Calculated properties

r2SCAN+rVV10 gives Cs2TeBr4I2 (space group I4/mmm, #139) a hole effective mass (harmonic mean over directions) of 0.994 m_e.
vdW-DF-C09 gives NaAuF6 (space group R-3, #148) a hole effective mass (harmonic mean over directions) of 3.759 m_e, a Voigt–Reuss–Hill shear modulus of 16.47 GPa, a polycrystalline Young's modulus (Hill) of 42.28 GPa, a C11 of 46.37 GPa and a C12 of 20.53 GPa.
DFT-PBEsol gives CaCu2SiSe4 (space group I-42m) a hole effective mass (harmonic mean over directions) of 0.664 m_e, a Voigt–Reuss–Hill shear modulus of 9.51 GPa, a polycrystalline Young's modulus (Hill) of 27.01 GPa, a C11 of 89.23 GPa and a C12 of 67.94 GPa.
DFT-PBEsol predicts that CdZn2S3 (space group I-4m2, #119) ((001) biaxial strain, ε_∥ = +2.25%, ε_⊥ = 0) has a hole effective mass (harmonic mean over directions) of 0.336 m_e, an E(ε) − E(0) of 9.098 meV/atom and a mean in-plane normal stress in the tension-positive convention of 3.154 GPa.
DFT-PBEsol gives BaCdOPo (space group P63mc, #186) a hole effective mass (harmonic mean over directions) of 0.190 m_e, a Voigt–Reuss–Hill shear modulus of 17.29 GPa, a polycrystalline Young's modulus (Hill) of 45.28 GPa, a C11 of 72.56 GPa and a C12 of 40.05 GPa.
DFT-r2SCAN gives In4Bi3SbS12 (space group Pm) (remark: doubtful) a hole effective mass (harmonic mean over directions) of 1.357 m_e.
DFT-r2SCAN predicts that BaPb5Sr2Ta4O18 (space group P-6, #174) has a hole effective mass (harmonic mean over directions) of 1.215 m_e, a Γ-point frequency of the computational cell's topmost phonon branch of 814.1 1/cm and a ΔE_mix vs. P63/m Ba3SrTa2O9 and P63/m Pb3SrTa2O9 of -6.414 meV/atom.
r2SCAN+SOC gives Ga2Al4AsSb5 (space group P3m1, #156) a hole effective mass (harmonic mean over directions) of 0.124 m_e.
rSCAN gives Sr4MgS5 (space group I4/mmm) a hole effective mass (harmonic mean over directions) of 0.680 m_e.
DFT-PBEsol predicts that KTl2TaO4 (space group Cm, #8) has a hole effective mass (harmonic mean over directions) of 1.246 m_e, a Voigt–Reuss–Hill shear modulus of 7.60 GPa, a polycrystalline Young's modulus (Hill) of 20.41 GPa, a Voigt-Reuss-Hill Poisson ratio ν_VRH of 0.342 and a polycrystalline P-wave velocity of 2.150 km s⁻¹.
TASK gives Sc2S2Se (space group Immm, #71) (remark: doubtful) a hole effective mass (harmonic mean over directions) of 0.385 m_e.
DFT-PBEsol gives Na3CuAgAuC6 (space group Cm, #8) a hole effective mass (harmonic mean over directions) of 1.085 m_e, a Voigt–Reuss–Hill shear modulus of 22.93 GPa, a polycrystalline Young's modulus (Hill) of 58.99 GPa, a Γ-point frequency of the computational cell's topmost phonon branch of 1984 1/cm, a ΔE_mix vs. C2/m Na3Ag2AuC6 and C2/m Na3Cu2AuC6 of 0.571 meV/atom and a Voigt-Reuss-Hill Poisson ratio ν_VRH of 0.286.
DFT (LDA) predicts that RbBa2O6At (space group R-3, #148) has a hole effective mass (harmonic mean over directions) of 1.778 m_e.
DFT-PBEsol predicts that Fr2NaGaCl3F3 (space group Fmm2, #42) has a hole effective mass (harmonic mean over directions) of 1.215 m_e and a Γ-point frequency of the computational cell's topmost phonon branch of 505.0 1/cm.
MGGAC gives Au3Al2RhS6 (space group C2/m, #12) (remark: doubtful) a hole effective mass (harmonic mean over directions) of 0.703 m_e.
optPBE-vdW predicts that LuH2Br (space group R-3m, #166) has a hole effective mass (harmonic mean over directions) of 0.266 m_e, a Voigt–Reuss–Hill shear modulus of 21.60 GPa, a polycrystalline Young's modulus (Hill) of 54.48 GPa, a C11 of 130.1 GPa and a C12 of 36.12 GPa.
DFT-r2SCAN predicts that Cd2As2O7 (space group C2/c, #15) (remark: doubtful) has a hole effective mass (harmonic mean over directions) of 1.577 m_e.
TASK gives Mg2KInS4 (space group I-42m) (remark: doubtful) a hole effective mass (harmonic mean over directions) of 1.664 m_e.
MS1 gives K3Sc2AlSb3H3 (space group R3, #146) (remark: doubtful) a hole effective mass (harmonic mean over directions) of 3.432 m_e.
optB86b-vdW predicts that InGa2Al2As5 (space group R3m) has a hole effective mass (harmonic mean over directions) of 0.117 m_e.
DFT-r2SCAN predicts that Ti2SnPtS8 (space group P3m1, #156) has a hole effective mass (harmonic mean over directions) of 2.090 m_e.
DFT-r2SCAN predicts that Ca4PBiCl2 (space group P2/m, #10) has a hole effective mass (harmonic mean over directions) of 0.453 m_e and a Γ-point frequency of the computational cell's topmost phonon branch of 262.7 1/cm.
vdW-DF2 gives Mg2SnSiO6 (space group R3) (remark: doubtful) a hole effective mass (harmonic mean over directions) of 2.362 m_e.
DFT-r2SCAN predicts that Ag2HgGeTe2S2 (space group C2, #5) (remark: doubtful: the gap is so narrow that the bands may be inverted) has a hole effective mass (harmonic mean over directions) of 0.539 m_e.